Calculated properties

Crystal & Space group & Theory & Longitudinal sound velocity v$_{l}$ (polycrystalline) [km/s] & Transverse elastic wave velocity in the polycrystal [km/s] & Debye temperature (elastic) [K] \\
\hline
PbCa$_{3}$F$_{8}$ & Pm$\bar{3}$m, #221 & optPBE-vdW & 5.220 & 2.717 & 367.5 \\